Calculated properties

Calculations on the ligand transfer F* + BBr3 → Br* + BFBr2, which hands Br to a top Al atom (originally bonded to 3 O and 3 F) on fluorinated α-Al2O3(0001), with 15.3 F per nm² (1.37 nm² cell) with r2SCAN+rVV10 (remark: a surface atom is also pulled from its site; the product has a lower form) yield a product-state length of the new Br-Al bond of 2.20 Å.